Ir(NH3)6³⁺ (aq), octahedral, S = 0 by B3LYP-D4/C-PCM with 12 explicit outer waters → ⟨r(Ir–NH₃)⟩ 2.107 Å, number of hydrogen bonds donated to outer-sphere water molecules 12, number of H-bonds accepted by the solute from the outer waters 0.00
aqueous [Ir(NH3)5(H2O)]³⁺, octahedral, singlet by B3LYP-D4/C-PCM with 12 explicit outer waters → ⟨r(Ir–NH₃)⟩ 2.097 Å, Ir–water bond distance (avg.) 2.111 Å, number of hydrogen bonds donated to outer-sphere water molecules 10, number of H-bonds accepted by the solute from the outer waters 0.00